Relaxed structures from a DFT study of Cu(CF3C(O)CC(CF3)O) adsorbed on Al/Cu-terminated θ-CuAl2(101)

They can include metastable forms and reference structures, such as a clean host or a free molecule. Learned potentials proposed many of the starting structures, and made any amorphous part.

A slab (Al64C5Cu33F6O2), relaxed in rev-vdW-DF2 with the first 40 atoms held:
110
Lattice="14.366 0 0 -5.9777 13.0633 0 0 0 25" pbc="T T F"
Al 4.841 0.175 6
Al 9.481 1.808 6
Al -0.245 3.441 6
Al 4.395 5.074 6
Al 9.035 6.707 6
Al -0.691 8.339 6
Al 3.949 9.972 6
Al 8.589 11.605 6
Cu 0.677 1.055 6.348
Cu 5.317 2.688 6.348
Cu 9.958 4.321 6.348
Cu 0.232 5.954 6.348
Cu 4.872 7.587 6.348
Cu 9.512 9.22 6.348
Cu -0.214 10.852 6.348
Cu 4.426 12.485 6.348
Al 12.49 0.901 6.696
Al 2.764 2.534 6.696
Al 7.404 4.167 6.696
Al -2.322 5.8 6.696
Al 2.318 7.433 6.696
Al 6.958 9.066 6.696
Al -2.768 10.699 6.696
Al 1.872 12.332 6.696
Al 7.045 1.556 7.896
Al 11.685 3.189 7.896
Al 1.959 4.822 7.896
Al 6.599 6.455 7.896
Al -3.127 8.088 7.896
Al 1.513 9.721 7.896
Al 6.153 11.353 7.896
Al -3.573 12.986 7.896
Cu 4.492 1.402 8.244
Cu 9.132 3.035 8.244
Cu -0.594 4.668 8.244
Cu 4.046 6.301 8.244
Cu 8.686 7.934 8.244
Cu -1.04 9.567 8.244
Cu 3.6 11.2 8.244
Cu 8.24 12.833 8.244
Al 10.072 0.629 8.642
Al 0.299 2.298 8.602
Al 4.947 3.908 8.589
Al 9.581 5.534 8.61
Al -0.131 7.189 8.586
Al 4.47 8.802 8.578
Al 9.134 10.439 8.592
Al -0.593 12.08 8.584
Al -2.339 5.817 9.697
Al 6.926 8.978 9.706
Al -2.784 10.674 9.75
Al 12.52 0.897 9.8
Al 2.747 2.508 9.761
Al 7.381 4.101 9.762
Al 2.284 7.37 9.791
Al 1.838 12.275 9.764
Cu 3.612 0.115 10.139
Cu 7.822 6.613 10.141
Cu -1.888 8.29 10.137
Cu 2.718 9.884 10.139
Cu 8.281 1.722 10.154
Cu -1.448 3.405 10.233
Cu 3.196 4.997 10.162
Cu 7.383 11.529 10.155
Al 0.687 4.813 10.382
Al 5.72 1.525 10.506
Al 5.277 6.403 10.499
Al 9.888 8.122 10.464
Al 0.178 9.711 10.518
Al 4.798 11.268 10.484
Al 1.025 0.016 10.575
Al 10.35 3.173 10.563
Al 9.063 10.418 11.645
Al 9.953 0.531 11.653
Al 4.873 3.833 11.664
Al 9.491 5.53 11.685
Al -0.254 7.168 11.741
Al 4.391 8.7 11.651
Al -0.673 12.026 11.657
Al 0.238 2.283 11.891
Cu 6.508 10.04 11.921
Cu 7.419 0.345 12.035
Cu 6.976 5.225 12.032
Cu -2.834 7.014 11.978
Cu 1.876 8.542 12.04
Cu -3.208 11.818 12.015
Cu 12.01 1.939 12.067
Cu 2.369 3.643 12.102
Al 6.496 12.555 12.246
Al 2.838 1.256 12.332
Al 12.029 4.699 12.25
Al -2.773 9.454 12.346
Al 7.403 2.841 12.36
Al 2.373 6.169 12.379
Al 6.942 7.704 12.35
Al 1.868 11.03 12.361
Cu 0.305 4.887 12.766
C 13.357 1.976 13.675
O -1.43 4.366 13.827
O 7.492 12.661 13.782
C 12.716 3.079 14.218
C 13.656 0.769 14.314
F 10.531 3.611 14.972
C 11.698 3.006 15.344
F 1.264 0.17 15.468
C 0.032 0.713 15.649
F 11.401 1.733 15.685
F 0.196 1.936 16.192
F 12.134 3.646 16.451
F 7.762 13.002 16.538

A slab (Al64C5Cu33F6O2), relaxed in rev-vdW-DF2 with the first 40 atoms held:
110
Lattice="14.366 0 0 -5.9777 13.0633 0 0 0 25" pbc="T T F"
Al 4.841 0.175 6
Al 9.481 1.808 6
Al -0.245 3.441 6
Al 4.395 5.074 6
Al 9.035 6.707 6
Al -0.691 8.339 6
Al 3.949 9.972 6
Al 8.589 11.605 6
Cu 0.677 1.055 6.348
Cu 5.317 2.688 6.348
Cu 9.958 4.321 6.348
Cu 0.232 5.954 6.348
Cu 4.872 7.587 6.348
Cu 9.512 9.22 6.348
Cu -0.214 10.852 6.348
Cu 4.426 12.485 6.348
Al 12.49 0.901 6.696
Al 2.764 2.534 6.696
Al 7.404 4.167 6.696
Al -2.322 5.8 6.696
Al 2.318 7.433 6.696
Al 6.958 9.066 6.696
Al -2.768 10.699 6.696
Al 1.872 12.332 6.696
Al 7.045 1.556 7.896
Al 11.685 3.189 7.896
Al 1.959 4.822 7.896
Al 6.599 6.455 7.896
Al -3.127 8.088 7.896
Al 1.513 9.721 7.896
Al 6.153 11.353 7.896
Al -3.573 12.986 7.896
Cu 4.492 1.402 8.244
Cu 9.132 3.035 8.244
Cu -0.594 4.668 8.244
Cu 4.046 6.301 8.244
Cu 8.686 7.934 8.244
Cu -1.04 9.567 8.244
Cu 3.6 11.2 8.244
Cu 8.24 12.833 8.244
Al 10.042 0.639 8.593
Al 0.303 2.282 8.581
Al 4.972 3.913 8.593
Al 9.565 5.551 8.601
Al -0.144 7.167 8.605
Al 4.531 8.82 8.589
Al 9.149 10.444 8.585
Al -0.57 12.078 8.583
Al 2.744 2.486 9.725
Al 2.295 7.389 9.74
Al 12.482 0.837 9.775
Al 7.401 4.127 9.843
Al -2.34 5.753 9.767
Al 6.921 8.987 9.83
Al -2.785 10.639 9.781
Al 1.861 12.275 9.767
Cu 3.649 0.09 10.137
Cu -1.447 3.358 10.144
Cu 2.748 9.888 10.127
Cu 7.396 11.512 10.149
Cu 8.284 1.725 10.156
Cu 3.195 5.003 10.192
Cu -1.865 8.261 10.178
Cu 7.88 6.663 10.291
Al 10.031 8.093 10.345
Al 5.302 6.338 10.396
Al 5.764 1.459 10.486
Al 10.395 3.085 10.515
Al 0.645 4.822 10.541
Al 0.218 9.652 10.522
Al 4.867 11.329 10.494
Al -4.879 13.042 10.486
Al 4.869 3.733 11.617
Al 9.596 5.407 11.575
Al 9.15 10.574 11.641
Al -0.614 11.987 11.636
Al 9.981 0.556 11.675
Al 0.245 2.243 11.681
Al -0.148 7.082 11.698
Al 4.336 8.892 11.733
Cu 7.466 0.298 12.044
Cu 12.103 1.959 12.046
Cu 2.341 3.612 11.988
Cu 1.904 8.458 12.033
Cu -3.121 11.811 12.035
Cu -2.744 6.891 12.064
Cu 6.318 7.653 12.143
Cu 6.658 10.105 12.09
Cu 6.939 5.19 12.157
Al 2.812 1.248 12.348
Al 7.362 2.776 12.382
Al 12.11 4.487 12.35
Al 2.999 6.269 12.417
Al -2.801 9.383 12.407
Al 1.916 10.972 12.356
Al 6.538 12.622 12.365
Al 8.625 8.184 12.611
O 4.103 5.921 13.804
C 6.461 6.412 13.832
O 8.696 7.232 14.168
C 5.182 6.403 14.367
C 7.679 6.489 14.515
F 8.996 4.669 15.277
F 4 8.146 15.454
C 8.03 5.544 15.67
C 4.857 7.115 15.687
F 6.967 4.821 16.078
F 5.946 7.626 16.299
F 4.249 6.272 16.55
F 8.511 6.226 16.727

A slab (Al64C5Cu33F6O2), relaxed in rev-vdW-DF2 with the first 40 atoms held:
110
Lattice="14.366 0 0 -5.9777 13.0633 0 0 0 25" pbc="T T F"
Al 4.841 0.175 6
Al 9.481 1.808 6
Al -0.245 3.441 6
Al 4.395 5.074 6
Al 9.035 6.707 6
Al -0.691 8.339 6
Al 3.949 9.972 6
Al 8.589 11.605 6
Cu 0.677 1.055 6.348
Cu 5.317 2.688 6.348
Cu 9.958 4.321 6.348
Cu 0.232 5.954 6.348
Cu 4.872 7.587 6.348
Cu 9.512 9.22 6.348
Cu -0.214 10.852 6.348
Cu 4.426 12.485 6.348
Al 12.49 0.901 6.696
Al 2.764 2.534 6.696
Al 7.404 4.167 6.696
Al -2.322 5.8 6.696
Al 2.318 7.433 6.696
Al 6.958 9.066 6.696
Al -2.768 10.699 6.696
Al 1.872 12.332 6.696
Al 7.045 1.556 7.896
Al 11.685 3.189 7.896
Al 1.959 4.822 7.896
Al 6.599 6.455 7.896
Al -3.127 8.088 7.896
Al 1.513 9.721 7.896
Al 6.153 11.353 7.896
Al -3.573 12.986 7.896
Cu 4.492 1.402 8.244
Cu 9.132 3.035 8.244
Cu -0.594 4.668 8.244
Cu 4.046 6.301 8.244
Cu 8.686 7.934 8.244
Cu -1.04 9.567 8.244
Cu 3.6 11.2 8.244
Cu 8.24 12.833 8.244
Al 10.046 0.641 8.602
Al 0.307 2.267 8.611
Al 4.957 3.916 8.586
Al 9.594 5.546 8.594
Al -0.149 7.173 8.593
Al 4.497 8.812 8.577
Al 9.153 10.439 8.588
Al -0.607 12.086 8.605
Al 2.736 2.527 9.725
Al 6.936 9.012 9.738
Al 1.844 12.292 9.749
Al 12.464 0.833 9.766
Al 7.391 4.119 9.764
Al -2.338 5.743 9.759
Al 2.294 7.406 9.753
Al -2.806 10.658 9.787
Cu 3.198 5.026 10.118
Cu 7.833 6.631 10.147
Cu -1.921 8.252 10.114
Cu 2.729 9.907 10.143
Cu 8.285 1.732 10.156
Cu -1.431 3.352 10.159
Cu 7.422 11.486 10.186
Cu 3.645 0.138 10.258
Al -4.832 12.884 10.381
Al 5.73 1.556 10.522
Al 10.365 3.173 10.502
Al 0.633 4.867 10.492
Al 5.283 6.431 10.507
Al 0.173 9.691 10.51
Al 4.819 11.351 10.507
Al 9.873 8.139 10.581
Al 9.521 5.487 11.645
Al -0.611 12.011 11.622
Al 9.995 0.596 11.691
Al 0.315 2.313 11.659
Al 4.86 3.88 11.695
Al -0.227 7.153 11.686
Al 4.381 8.722 11.659
Cu 7.461 0.358 12.035
Cu 12.069 2.004 12.03
Cu 2.335 3.747 11.995
Cu 6.985 5.25 12.032
Cu -2.743 6.865 12.021
Cu 1.872 8.545 12.031
Cu 6.433 10.121 11.983
Al 8.992 10.249 12.106
Cu -3.216 11.726 12.088
Al 6.961 7.759 12.346
Al -2.594 9.35 12.306
Al 6.628 12.684 12.332
Al 3.123 1.512 12.369
Al 7.427 2.869 12.364
Al 12.064 4.496 12.351
Al 2.364 6.193 12.355
Al 1.902 11.037 12.357
Cu 0.769 0.184 12.727
O 3.632 0.981 14.035
O 8.941 10.404 13.981
C -3.966 12.291 14.032
C -2.843 12.934 14.528
C -4.859 11.381 14.614
F -0.689 12.139 15.126
C -1.947 12.329 15.61
F -2.397 11.131 16.039
C 8.968 11.548 16.043
F 7.631 11.772 16.008
F 4.127 0.089 16.673
F -4.824 12.581 16.69
F 9.177 10.426 16.762
